First-principles data

| crystal | symmetry | theory | result |
|---|---|---|---|
| calcium hafnium zirconium oxide Ca₂HfZrO₆ | C2/m, monoclinic | HISS+SOC | hole mass (harmonic mean over directions) 0.914 m_e; shear modulus (Hill average) 74.79 GPa; Young's modulus (Hill average) 193.2 GPa; highest zone-centre vibration of the computed cell 757.7 cm⁻¹; energy of mixing from CaZrO3 and CaHfO3 in the Cmcm structure 0.180 meV/atom; Poisson's ratio (Hill average) 0.291 |
| CaMg₂NBi | P4/mmm, tetragonal | mTASK | hole mass (harmonic mean over directions) 0.165 m_e; median energy of the optical transitions 4.662 eV |
| SrCa2Te3 | P-3m1 | r2SCAN meta-GGA | hole mass (harmonic mean over directions) 0.361 m_e |
| PbCdTe2 | P3m1 | rVV10 | hole mass (harmonic mean over directions) 0.575 m_e |
| MgZn4S5 | I-4 | r2SCAN meta-GGA | hole mass (harmonic mean over directions) 0.459 m_e |
| ZnBaOTe | P3m1, trigonal | GGA-PBEsol | hole mass (harmonic mean over directions) 0.278 m_e; shear modulus (Hill average) 19.84 GPa; Young's modulus (Hill average) 52.28 GPa; elastic constant C11 94.07 GPa; elastic constant C12 44.73 GPa |
| NaLi2Lu3S6 | C2/m | r2SCAN meta-GGA | hole mass (harmonic mean over directions) 0.641 m_e; highest zone-centre vibration of the computed cell 297.0 cm⁻¹; energy of mixing from LiLuS2 and NaLuS2 in the R-3m structure 8.821 meV/atom |
| gallium aluminum arsenide Ga₂AlAs₃ | Cmc2₁, orthorhombic | GGA-PBEsol | hole mass (harmonic mean over directions) 0.151 m_e; shear modulus (Hill average) 40.87 GPa; Young's modulus (Hill average) 102.7 GPa; highest zone-centre vibration of the computed cell 364.2 cm⁻¹; Poisson's ratio (Hill average) 0.256; Vickers hardness (empirical estimate) 6.171 GPa |